Task: estimate the DFT-PBEsol result for wurtzite-type Zn<sub>0.67</sub>Mg<sub>0.33</sub>O containing Y at 4.17% of cation sites and charge-balancing cation vacancies at 2.08% of cation sites (stress-free, single Zn<sub>29</sub>Mg<sub>16</sub>Y<sub>2</sub>O<sub>48</sub> special quasirandom structure, collective polarization reversal through the hexagonal-BN-like intermediate) (remark: the same calculation in r2SCAN+rVV10 missed its lab check; real films switch at far lower fields).
Answer: homogeneous-switching coercive field from the path's steepest slope, forward 9.1 MV/cm and homogeneous-switching coercive field from the path's steepest slope, backward 8.1 MV/cm

Task: estimate the DFT (r2SCAN) result for substitutional Ru in Zr in P6<sub>3</sub>/mmc, No. 194 (remark: not checked against measurements).
Answer: dissolution energy of Ru, referenced to bulk Ru 0.17 eV